Simulation summary

Compound; Symmetry; Case; Functional; Result
TaWMoS₆; Cm, no. 8; isolated sheet, 1-layer slab; r²SCAN+rVV10; N(E) within ~0.2 eV of EF 0.284 states/eV per atom
YScInN₃(110) surface; I4mm, no. 107; 9.5-Å-thick slab; DFT-PBE; γ_surf 0.82 J m-2